With HSE06+D3(BJ), we obtain for C$_{32}$H$_{16}$O$_{6}$ in P2$_{1}$/c (remark: doubtful: the cell isn't fully relaxed) a calculated energy band gap of 1.6 eV.

With HISS, we obtain for ordered In$_{0.625}$Ga$_{0.375}$P in C2/m a calculated energy band gap of 0.0 eV.

With HSE06 hybrid DFT, we obtain for intermetallic MoPtPdCu in F$\bar{4}$3m (with the lattice vectors of CoPtPdCu) a calculated energy band gap of 0.0 eV.

With DFT-LDA, we obtain for Cu4SnGeTe6 in Cm (+1% uniaxial strain along [010], other dimensions held) a calculated energy band gap of 0.0 eV.

With r2SCAN meta-GGA, we obtain for the zirconium niobium oxide ZrNbO$_{4}$ in R$\bar{3}$m (uniaxial strain ε = -1% along [0001]) a calculated energy band gap of 0.0 eV.

With r2SCAN meta-GGA, we obtain for ilmenite cadmium metastannate (uniaxially strained by +2.4% along [1$\bar{1}$00], zero transverse strain) a calculated energy band gap of 1.6 eV. As measured, unstrained CdSnO3 (ilmenite, R-3) has a band gap of 3.07 eV.

With HSE06@PBE, we obtain for an atomically thin sheet of ordered ZrS$_{0.5}$Se$_{1.5}$ a calculated energy band gap of 1.5 eV.

With HSE06 hybrid DFT, we obtain for the barium bismuth nitride Ba$_{6}$Bi$_{3}$N$_{2}$ in I4/mmm (uniaxial strain ε = -2% along [110]) (remark: doubtful: it relaxed to a cell whose proportions differ from the given one's by over 8%) a calculated energy band gap of 0.0 eV.

With r2SCAN meta-GGA, we obtain for Nb4SO7 in R3 a calculated energy band gap of 0.0 eV.

With HSE06+D3(BJ), we obtain for SeSiTa$_{2}$Te in P3m1 a calculated energy band gap of 0.0 eV.

With HSE06 hybrid DFT, we obtain for LiCd2GaTe4 in I-42m (on the lattice of LiCd2InTe4) a calculated energy band gap of 1.9 eV.

With M06-SX, we obtain for Mg$_{2}$SSe$_{4}$TeZn$_{4}$ in Cm a calculated energy band gap of 2.7 eV.

With DFT (PBEsol), we obtain for V3As2 in P4/m (-1.5% biaxial strain in the (110) plane) a calculated energy band gap of 0.0 eV.

With MN12-SX, we obtain for intermetallic SrMgAg$_{2}$Ga$_{2}$ in P$\bar{3}$m1 a calculated energy band gap of 0.0 eV.

Calculations on Mg2SnGeP4 in I-4 with HSE03 yield a calculated energy band gap of 2.1 eV.

With DD-RSH-CAM, we obtain for the barium gallium niobium oxide Ba$_{2}$GaNbO$_{6}$ in P4/mmm (uniaxial strain ε = -2.4% along [100]) a calculated energy band gap of 3.1 eV.